DFT results

HISS gives Y2MnRu3Si4 (C222) an electronic density of states near the Fermi level (within about 0.4 eV) of 0.306 states/eV per atom, a spin polarization near E<sub>F</sub> of -9.20 % and a largest local spin magnetic moment μ<sub>spin</sub> of 3.998 μ_B.

r2SCAN+rVV10 gives HfTa<sub>3</sub>C<sub>2</sub>As<sub>2</sub> (P3m1) an electronic density of states near the Fermi level (within about 0.2 eV) of 0.234 states/eV per atom.

r2SCAN predicts that In<sub>2</sub>Ga<sub>5</sub>N<sub>4</sub>As<sub>3</sub> (Cm) has a minimum optical phonon frequency ω<sub>min</sub> at the Γ point (imaginary modes negative) of 57.02 1/cm.

MACE-MPA-0 (machine-learned potential) gives Nb<sub>3</sub>Mo<sub>3</sub>AgAl (R3) a minimum optical phonon frequency ω<sub>min</sub> at the Γ point (imaginary modes negative) of 91.39 1/cm.